Compound & Space group & Case & Method & Median free path (heat carriers) [nm] & Median speed (heat carriers) [km/s] & Median lifetime (heat carriers) [ps] \\
\hline
clinopyroxene CaMnGe₂O₆ & - & temp. 300 K & r2SCAN+U & 20 & 3.0 & 6.6 \\
MgGa₂Se₂S₂ & R3̄m & temp. 300 K & r2SCAN+rVV10 & 75 & 2.4 & 30 \\
CaHfSi2O7 & C2 & at 300 K & DFT (r2SCAN) & 10 & 3.1 & 2.9 \\
211 MAX phase Nb₂AlC & - & temp. 600 K & DFT (r2SCAN) & 26 & 3.0 & 9.5 \\
BaYF₅ & C2/c & temp. 300 K & DFT (r2SCAN) & 12 & 2.4 & 4.2 \\
Cs₆InAs₃ & P2₁/m & temp. 300 K & r2SCAN+rVV10 & 12 & 1.2 & 8.7 \\
CrZrSbO₆ & P4₂nm & temp. 300 K & r2SCAN+U & 72 & 3.9 & 16 \\
Ca₂WN₃ & P1̄ & temp. 600 K & DFT (r2SCAN) & 7.3 & 2.7 & 2.5 \\
BaCaAs₂ & P6̄m2 & temp. 600 K & r2SCAN+rVV10 & 16 & 2.1 & 6.8 \\
BeB₂C₂ & Pmmn & temp. 600 K & DFT (r2SCAN) & 46 & 8.9 & 4.6 \\
OsO₃F₂ (osmium trioxide difluoride) & P2₁/c & temp. 300 K & r2SCAN+rVV10 & 9.2 & 1.5 & 6.2 \\
Ba₂MgSeO₆ & Fm3̄m & temp. 600 K & DFT (r2SCAN) & 26 & 3.5 & 6.2 \\
ZnMnAl₄Se₈ & C2 & temp. 300 K & DFT (r2SCAN) & 110 & 2.3 & 45 \\
ullmannite-type IrSbSe & P213 & at 600 K & DFT (r2SCAN) & 64 & 2.6 & 18 \\
Be₂Sn₂As₃P & C2 & temp. 600 K & DFT (r2SCAN) & 150 & 2.6 & 54 \\
Y₂CoGeO₆ & P2₁/c & temp. 300 K & r2SCAN+U & 42 & 3.5 & 10 \\
AgCo₅S₈ & F4̄3m & temp. 300 K & DFT (r2SCAN) & 170 & 2.9 & 52 \\
Li2ZrTeO6 & R3 & at 600 K & DFT (r2SCAN) & 13 & 4.1 & 2.6 \\
CoMnAlO₄ & P4₁22 & temp. 300 K & r2SCAN+U & 88 & 4.4 & 17 \\
CsAs₄O₆I & P6/mmm & temp. 600 K & r2SCAN+rVV10 & 5.6 & 2.7 & 1.9 \\
PtAlO4 & I41md & at 300 K & DFT (r2SCAN) & 140 & 3.7 & 34 \\
Sr₃BiN & P6₃/mmc & temp. 600 K & r2SCAN+rVV10 & 6.9 & 2.2 & 2.8 \\
MgFeSiO₄ olivine & - & temp. 300 K & r2SCAN+U & 36 & 3.9 & 8.1 \\
La2Ti2O7 & C2/m & at 600 K & DFT (r2SCAN) & 4.5 & 2.8 & 1.8 \\
Tb₃ONSe₂ & C2/m & temp. 300 K & DFT (r2SCAN) & 30 & 2.1 & 14 \\
Ba₂Gd₂Si₄O₁₃ & C2/c & temp. 600 K & DFT (r2SCAN) & 14 & 2.5 & 5.5 \\
BiOF (bismuthyl fluoride) & Pnma & temp. 300 K & r2SCAN+rVV10 & 3.7 & 1.8 & 2.7 \\
scheelite-type zirconium(IV) silicate & - & temp. 300 K & DFT (r2SCAN) & 53 & 4.4 & 10 \\
Ca₂GaAlO₅ & Ima2 & temp. 300 K & DFT (r2SCAN) & 36 & 4.2 & 7.9 \\
Lu₂MnS₄ & Fd3̄m & temp. 300 K & DFT (r2SCAN) & 200 & 2.2 & 75 \\
CoCr2Se3S & Cm & at 600 K & DFT (r2SCAN) & 12 & 2.7 & 4.1 \\
ZnIn₂TeS₃ & P2/m & temp. 300 K & r2SCAN+rVV10 & 70 & 1.8 & 35 \\